First-principles data

cobalt disilicide (CoSi2) (No. 225), unsupported nanowire of diameter 1.94 nm with its axis along [110], made, 89 atoms per unit cell, composition Co30Si59, T = 300 K, transport along the wire axis by r2SCAN (remark: not checked against measurements; its moments are unsure; another spin state competes) → ballistic conductance (Fermi level shifted by -0.2 eV) 26.2 G₀, ballistic conductance (Fermi level shifted by -0.1 eV) 24.1 G₀, ballistic conductance (Fermi level shifted by +0.1 eV) 23.8 G₀, ballistic conductance (Fermi level shifted by +0.2 eV) 23.7 G₀
reaction Ti(N(CH3)2)3(Cp)* + H* → Ti(N(CH3)2)3* + CpH* on N/Ti-terminated TiN(100) by r²SCAN+rVV10//rev-vdW-DF2 (remark: this method puts whole depositions too far uphill) → reaction energy (each species adsorbed separately) -0.49 eV
[Cu(H2P2O7)(H2O)2]- in aqueous media, distorted T-shaped, singlet, ligand bound by 1 phosphoryl O, protonated at phosphoryl O ×2; ligand, in any protonation state: pyrophosphate by ωB97M-V/SMD//B3LYP-D4 with no outer waters → Wiberg bond order from Cu to the ligand's phosphoryl O 0.22, lowest Wiberg bond order from Cu to water 0.07, highest Wiberg bond order from Cu to water 0.17
aqueous cleavage of the Al-O bond of Al(OH)2(H2O)-OSi(OH)3 (a cluster model of a silicate of Al) by oxalic acid, 3 added explicit waters, c(etchant) = 1 mol/L, via initial addition of the new group to the metal by LC-ωPBE-D3(BJ)/SMD//B3LYP-D4 (remark: this method missed its lab check; includes the metal's uptake of water; the metal may hold too few waters; forms with a further bridge, which can be much lower, were left out) → Gibbs energy of the product complex relative to the separated reactants (25 °C) -66.3 kJ/mol
vacant In site close to the coherent, pseudomorphic In0.5Ga0.5As/InP(001) interface, d = 5.1 Å from interface 1 into In0.5Ga0.5As, NN: 4 As by HSE06 (remark: one site in one model; the defect moves or rebonds away from this site) → net spin moment (charge state +1) 0.00 μB, shortest distance across the vacancy, As-As (charge state +1) 2.47 Å
WF6 on hydroxylated SrO-terminated tetragonal SrTiO3(001) with 3.3 μ2-OH (Sr–OH–Sr) and 3.3 lattice OH per nm², adsorbed without dissociation, 0.83/nm² by r²SCAN+rVV10 (remark: the real surface's reconstruction is left out; the surface is metastable, as it has a lower form; a bond of the surface opens) → shortest bond from adsorbate F to surface Sr 2.56 Å, shortest bond from adsorbate W to surface O 1.79 Å, largest change in W-F bond length on adsorption 0.150 Å
Ru(10-10) surface carrying 17.4 adsorbed chlorine atoms per nm², with no termination before adsorption, 0.92 nm^2 surface supercell by r²SCAN+rVV10 (remark: a rebuilt layer, which a real surface needn't reach; from a provisional projection; its electronic state is in doubt; r2SCAN+rVV10's magnetism here may be an artefact) → mean Cl-Ru ICOHP (added Cl bonded to 1 Ru) -3.71 eV, mean Cl-Ru bond order ICOBI (added Cl bonded to 1 Ru) 0.78
HfO2(001) (monoclinic, clean surface), surface Hf atom (bonded to 5 O, and to P of the adsorbate; 0.9 Å below the adsorbate-free surface's top heavy atom) beside intact adsorbed PH3, coverage 0.95 × 10¹⁴ cm⁻² by r²SCAN ΔSCF on r²SCAN+rVV10 geometries (remark: its lab check passed, but had no case like this; the surface is metastable, as it has a lower form; its calibration, in a metal, may not carry over; less sure for a transition metal in a compound) → core-level Hf 4f7/2 binding energy (from the vacuum level of the adsorbate-free surface, calibrated to one measured line) 22.06 eV
diamond(111), with one H on each top C atom, recoil ejection of C from the surface, outward kick perpendicular to the surface on the C atom (4 C-C surface bonds, 1.59 Å below the top atom), 0.88 nm² supercell at 0 K, one trajectory after 25.55 eV recoil by r²SCAN molecular dynamics → kinetic energy of the C along the normal (at 39.54 fs) 1.08 eV, kinetic energy of the C along the normal (at 51.78 fs) 1.10 eV, kinetic energy of the C along the normal (at 63.2 fs) 1.02 eV
amorphous Ta3N5, one triplet O2 molecule, at one cell's lowest site, centred 2.27 Å from the nearest atom of the undisturbed glass, closest contact O to Ta 2.28 Å by rev-vdW-DF2 on r²SCAN+rVV10 geometries (remark: not checked against measurements; a learned potential made the glass; the search can miss sites where the gas takes an electron or reacts; for the intact gas, which may also react with the glass; the gas is partly an ion, which semilocal DFT favours; some of the gas's spin passes to the glass) → solution energy (from the free gas, negative if bound) 0.64 eV
4H-silicon carbide, Pt in an interstitial position, 4H polytype, charge -1, spin 1/2, about C1 symmetry, nucleus: C with 4 Si at 1.85 to 1.89 Å, 1.85 Å from the atom with the most spin by HSE06 → principal ¹³C hyperfine value (smallest in size) 22.7 MHz, principal ¹³C hyperfine value (middle in size) 23.0 MHz, principal ¹³C hyperfine value (largest in size) 35.3 MHz, core-polarization part of the isotropic ¹³C hyperfine coupling -3.15 MHz
a-InGaO (In:Ga = 1:1), nearest metal to an H on metal at an O vacancy holding one H (charge -1; with two electrons trapped on metals) by r2SCAN (remark: such values missed their lab check; a learned potential made the glass; some sites may ionize in a larger cell; some sites aren't minima in HSE06; some sites include a lasting rearrangement of the glass; most sites are probably less stable than at charge +1) → size of the quadrupole coupling C_Q of ⁷¹Ga (mean over 18 sites where that is Ga) 19.9 MHz, size of the quadrupole coupling C_Q of ⁷¹Ga (lowest of 18 sites where that is Ga) 8.5 MHz, size of the quadrupole coupling C_Q of ⁷¹Ga (highest of 18 sites where that is Ga) 33.8 MHz, scatter (1σ) of the size of the quadrupole coupling C_Q of ⁷¹Ga (over 18 sites where that is Ga) 7.9 MHz, size of the quadrupole coupling C_Q of ⁷¹Ga (mean over the 14 sites where it's bonded to 3 O and 1 H) 20.7 MHz, size of the quadrupole coupling C_Q of ⁷¹Ga (mean over the 4 sites where it's bonded to 4 O and 1 H) 17.0 MHz
Si2Cl6 adsorbed on GaN(0001) with NH2 on 3/4 of the top Ga atoms and NH3 on the remaining 1/4, coverage 0.95 per nm², reacted: split into Si2NH2Cl5 (with NH2 from the surface, unbound) and Cl (on Ga), 1 Si-Cl bond opened by rev-vdW-DF2//r²SCAN+rVV10 (remark: not checked against measurements; the slab has an unscreened polarization field; other products may be lower) → reactive adsorption energy from the gas (negative if exothermic) -1.48 eV
the gas-phase oxidative addition Pt(CH3)2(CO)2 + CH3CH2I → Pt(C2H5)(CH3)2I(CO)2 by ωB97M-V//ωB97X-D3(BJ) (remark: this method missed its lab check on activation energies; backside and radical paths weren't searched) → activation enthalpy at 298 K (from separated reactants, singlet path) 199.1 kJ/mol
crystalline LaCl3 (P63/m), etch reaction LaCl3(s) + 3 HI(g) → LaI3(g) + 3 HCl(g) by RPBE//r²SCAN+rVV10 (remark: only r2SCAN+rVV10 has a lab check's verdict) → overall reaction energy per atom removed 1.65 eV
cleavage of the In–O bond by H3PO4 in water for the In(OH)F(H2O)-OIn(OH)2(H2O) cluster model of In2O3, 3 added explicit waters, c(etchant) = 1 mol/L, via initial addition of the new group to the metal by ωB97M-V/C-PCM//B3LYP-D4 (remark: this method missed its lab check; includes the metal's uptake of water; the metal may hold too few waters; forms with a further bridge, which can be much lower, were left out) → Gibbs energy of the reactant complex relative to the separated reactants (25 °C) -111.8 kJ/mol, Gibbs energy of the first transition state relative to the separated reactants (In-O forms, 25 °C) -100.9 kJ/mol, Gibbs energy of the second transition state relative to the separated reactants (In-O breaks, 25 °C) -105.6 kJ/mol, Gibbs energy of the product complex relative to the separated reactants (25 °C) -103.0 kJ/mol
water-solvated [Fe(C2H4NO2)2(H2O)2] complex, octahedral, quintet, ligand bound by 2 amine N and 2 carboxyl O; ligand, in any protonation state: glycinate by ωB97M-V/SMD//B3LYP-D4 with 12 explicit outer waters (remark: a structure keeps a stray imaginary mode) → total intrinsic atomic orbital charge on the outer waters -0.11 e
amorphous In-Ga-Zn oxide (In:Ga:Zn = 2:1:2), O atom (bonded to 1 In and 2 Zn; to 1 In, 1 Ga and 2 Zn without the defect; 2.60 Å from the defect) at interstitial H (charge +1; as a hydroxyl; nearest metals Zn at 2.3 Å, Ga at 2.5 Å, Zn at 2.5 Å, In at 2.7 Å and Ga at 2.9 Å) by HSE06 on r²SCAN geometries (remark: such values missed their lab check; a learned potential made the glass) → quadrupole coupling C_Q of ¹⁷O -2.90 MHz
a-GaZnO (Ga:Zn = 1:2), Zn atom (with a share of the trapped electrons; neighbours O at 1.95, 2.00 and 2.07 Å; nearest metal Ga at 2.41 Å; 4.01 Å from the defect) at interstitial H (charge -1; as a hydroxyl; nearest metals Zn at 2.2 Å, Zn at 2.4 Å, Zn at 2.4 Å, Zn at 2.5 Å and Zn at 2.6 Å) by HSE06 on r²SCAN geometries (remark: such values missed their lab check; a learned potential made the glass; metals trap two of the electrons, and in HSE06 such forms are almost never as stable as charge +1; includes a lasting rearrangement of the glass) → quadrupole coupling C_Q of ⁶⁷Zn -19.2 MHz, field-gradient asymmetry η 0.28
NbB2 (P6/mmm), Ge on B's site by r2SCAN → Bader charge of Ge -0.62 e, magnetic moment of Ge 0 μB, relaxation volume 11.7 Å³, shortest Ge-B distance 1.98 Å, shortest Ge-Nb distance 2.57 Å
a-Ga2O3, Ga atom (bonded to 4 O at 1.84 to 1.87 Å) (the higher in coupling of 2 such), undefected host, quenched structure no. 5 by HSE06 on r²SCAN geometries (remark: such values missed their lab check; a learned potential made the glass) → quadrupole coupling C_Q of ⁷¹Ga 15.5 MHz
one CO2 molecule on free-standing monolayer h-BN with a pyrene-shaped 16-atom pore (four fused rings) whose 10 edge atoms are each terminated by one H, faces of the relaxed defect differ, and one is labelled the upper face by rev-vdW-DF2 on r²SCAN+rVV10 geometries (remark: r2SCAN+rVV10 missed its lab check on the few such cases measured) → adsorption energy (in its physisorption well on the upper side, negative if bound) -0.218 eV
BH3 on iridium(111) with a Me-amd precoverage of 2.5 per nm², 1.61 nm² cell, Me-amd: N,N'-dimethylacetamidinate by optB88-vdW//rev-vdW-DF2 (remark: the same calculation in rev-vdW-DF2 missed its lab check on clean surfaces; the clean surface's cell may differ in width) → change in adsorption energy from the clean surface (positive if weaker) 0.12 eV
cubic zinc-blende GaN with 25% of the cations substituted by Zn and 25% by Sn, fully relaxed Ga24Zn12Sn12N48 supercell, one special quasi-random structure by r²SCAN+rVV10 → effective coordination number of Ga 3.9, mean bond length of Ga 1.953 Å, effective coordination number of Sn 4.0, mean bond length of Sn 2.060 Å, effective coordination number of Zn 3.9, mean bond length of Zn 2.029 Å
aqueous-phase reaction of NH3 with Si(SiH3)2(OH)-SiH3 (Si cluster model) that breaks the Si-Si bond, 3 extra explicit H2O, [etchant] = 1 M, associative pathway by LC-ωPBE-D3(BJ)/SMD//B3LYP-D4 (remark: this method missed its lab check) → Gibbs energy of the reactant complex relative to the separated reactants (25 °C) 17.8 kJ/mol, Gibbs energy of the first intermediate relative to the separated reactants (adduct, 25 °C) 60.0 kJ/mol, Gibbs energy of the second intermediate relative to the separated reactants (with the bond broken and a new group on the center, 25 °C) 119.7 kJ/mol, Gibbs energy of the third transition state relative to the separated reactants (H transfer, 25 °C) 117.1 kJ/mol, Gibbs energy of the product complex relative to the separated reactants (25 °C) -22.9 kJ/mol
bilayer of HfSSe (Se-Hf-S from the bottom) on HfSSe (S-Hf-Se from the bottom) midway between AbC AcB and AbC BaC stacking, anion positions in capital letters, lowest atomic plane first by optB86b-vdW (remark: not checked against measurements; sensitive to the choice of valence shells) → energy relative to AbC AcB stacking 13.35 meV per unit cell, interlayer spacing between the facing atomic planes 3.212 Å
bare rhodium (111) substrate, band of the C-H stretch of CH bonded to two C and Rh (the lower in wavenumber of 2 such; one mode per cell) at the reacting site after the step RuCp2 → Ru(C5H5)* + C5H5*, supercell cross-section 1.0 nm² by r²SCAN+rVV10 (remark: such values missed their lab check in r2SCAN+rVV10; the product may have lower forms) → harmonic wavenumber 3102 cm-1, anharmonic wavenumber (Morse estimate) 2970 cm-1, harmonic wavenumber with D in place of H 2287 cm-1
Si3Ge (P-4m2) with a substitutional Tl concentration of 3.8×10²⁰/cm³ (3.12% of Ge lattice sites), ordered alloy phase, periodic dopants in the neutral charge state, undoped r2SCAN lattice vectors, spin-orbit effects omitted by HSE06 on r²SCAN geometries (remark: this method missed its lab check; the mass is rough, as the band is strongly mixed) → optical effective mass of the holes 0.360 m_e, unscreened plasma energy 1.20 eV
gas-phase dissociative electron attachment e⁻ + Fe(CO)3(thf) → Fe(CO)2(thf)⁻ + CO, thf: tetrahydrofuran by B2GP-PLYP-D3(BJ)//ωB97X-D3(BJ) (remark: not checked against measurements; spin-contaminated; a ground state's spin is unsure) → thermochemical threshold energy at 0 K 1.90 eV
oxidation of the Si–Ge bond in the SiGe cluster model SiH2F-GeH3 by HO2⁻ in water, 3 additional explicit water molecules, 1 M etchant, stepwise oxidation by ωB97M-V/C-PCM//B3LYP-D4 (remark: this method missed its lab check; the change with temperature is unreliable; ωB97M-V's barriers for Ge and SiGe are far above those from measured etch rates) → log10 of the Eyring rate per bond in s⁻¹ (80 °C, 1 mol/L of etchant) 7.3
the reaction SiH3N(CH3)2* → N(CH3)2* + SiH3* on Si-terminated IrSi(011) (axes b < a < c) precovered with 3.8 N(CH3)2 per nm², 1.57 nm² cell by rev-vdW-DF2 (remark: this method missed its lab check on clean surfaces' barriers; the layer rearranges into a higher form than its reference, and a lower one may exist; it may split as it lands; only an estimate, as no saddle converged) → activation barrier from the adsorbed reactant 0.26 eV
gaseous CuF(NH2), name: amidofluorocopper by binary-encounter-Bethe (BEB) theory on G0W0 levels//ωB97X-D3(BJ) (remark: not checked against measurements) → total electron-impact ionization cross section at 12 eV 0.0969 Å², total electron-impact ionization cross section at 15 eV 0.689 Å², total electron-impact ionization cross section at 20 eV 1.94 Å², total electron-impact ionization cross section at 30 eV 3.90 Å², total electron-impact ionization cross section at 50 eV 6.00 Å², total electron-impact ionization cross section at 70 eV 6.87 Å²